Computed values

r2SCAN+rVV10 predicts that the reaction O-H* + InMe2(dmp) → O-InMe(dmp)* + CH4 (first ligand exchange; dmp = 3-dimethylaminopropyl) on hydroxylated α-cristobalite SiO2(101) (single silanols, 4.9 OH/nm²) (simulation box cross-sectional area: 1.63 nm2) (remark: not checked against measurements; includes a rearrangement after desorption) has a desorption energy of the gaseous product of -0.26 eV. r2SCAN gives a substitutional tin impurity at the hafnium site complexed with a substitutional tin impurity at the hafnium site (Sn_Hf–Sn_Hf) in m-hafnium(IV) oxide (most stable geometry for each charge state) (remark: not checked against measurements) a relaxation volume (charge 0) of 1.0 Å³, a slope of the formation energy with tensile biaxial strain in the (001) plane (charge 0) of 45 meV/% and a slope of the formation energy with tensile strain under uniaxial stress along [100] (charge 0) of -4 meV/%. rev-vdW-DF2 gives the reaction RhCp(CO)2* → Rh(cyclo[CCHCHCHCH])(CO)2* + H* on Rh(211) precovered with 11.2 H per nm² (slab area 1.78 × 10⁻¹⁴ cm² per cell) (remark: this method missed its lab check on clean surfaces' barriers; an adsorbate's ring lies on the surface, and has nearly left its metal; the barrier may be too low, as DFT didn't follow the whole path; DFT didn't follow the whole path; the saddle is mainly another motion than the bond's breaking) an activation barrier from the adsorbed reactant of 0.74 eV. r2SCAN-D4/SMD//B3LYP-D4 gives the aqueous cleavage of the Si-O bond of Si(OSiH3)2(OH)-OH (a cluster model of SiO2) by two HF (3 further explicit waters, etchant at 1 mol/L, its parts already together, associative path) (remark: this method missed its lab check; the change with temperature is unreliable) a log10 of the Eyring rate per bond in s⁻¹ (80 °C, 1 mol/L of preassociated etchant) of 3.0.